First-principles data

DD-PBE0 on HSE06 geometries gives Mo incorporated on the Zr sublattice in monoclinic zirconia (P21/c) (charge 0, spin 1, about C1 symmetry) a net spin magnetization summed over all Mo sites of 1.62 electrons, a net spin magnetization summed over all O sites of 0.33 electrons and a net spin magnetization summed over all Zr sites of 0.05 electrons.